| compound | space group | system | method | remark | result |
|---|---|---|---|---|---|
| orthorhombic ordered Ga0.25Al0.75P0.5As0.5 | Pmm2 | at 6 GPa | DFT (PBEsol) | without LO-TO splitting | ω_max(Γ) 467 cm^-1 |
| cubic BaSrIrNiO6 | F-43m | - | HSE06 hybrid DFT | - | highest Γ-point phonon frequency of the simulation cell 788.6 cm^-1; largest on-site spin moment 1.793 Bohr magnetons |